Simulation summary

LDA predicts that a neutral boron antisite on the aluminum site (BAl) in AlBN₂ (space group R3m, no. 160) (64-atom host supercell, chemical potentials taken from the elemental phases) (remark: doubtful: it includes the strain energy of another functional's geometry) has a defect formation energy of 0.2 eV.
r²SCAN gives a neutral Zn-on-Tl antisite in LiTlZnSe2 (space group C2/m) (30-atom cell, from the pure elements) a defect formation energy of 1.7 eV.
GGA-PBEsol predicts that a neutral indium monovacancy (VIn) (4-fold site) in a sheet of In₂Zn₂S₅ (36-atom host supercell, chemical potentials taken from the elemental phases) has a defect formation energy of 1.8 eV.
HSE06 predicts that a neutral Ar interstitial in Mg15Sb (space group P-6m2) (48-atom cell, Sb-rich) (remark: doubtful: it includes the strain energy of another functional's geometry) has a defect formation energy of 4.6 eV.
GGA-PBEsol predicts that a neutral silicon monovacancy (VSi) (6-fold site) in Nb₁₀Si₇ (space group P3̄1m, no. 162) (Nb-rich limit, 34-atom supercell) has a defect formation energy of 0.0 eV.
GGA-PBEsol predicts that a neutral oxygen monovacancy (VO) (site 5 of 9) in LuY₃La₂O₉ (space group P3m1, no. 156) (45-atom host supercell, chemical potentials taken from the elemental phases) has a defect formation energy of 6.6 eV.
r2SCAN+D3(BJ)-ATM+SOC predicts that a neutral hafnium monovacancy (VHf) (next to 2 S and 4 Se) in ZrHf₃S₂Se₆ (space group P1, no. 1) (36-atom host supercell, chemical potentials taken from the elemental phases) (remark: doubtful: it includes the strain energy of another functional's geometry) has a defect formation energy of 7.8 eV.
r²SCAN predicts that neutral helium at an interstitial site (Heᵢ) in Cd₁₁Eu (space group I4₁/amd, no. 141) (Cd-rich limit, 24-atom supercell) (remark: doubtful: it includes the strain energy of another functional's geometry) has a defect formation energy of 1.4 eV.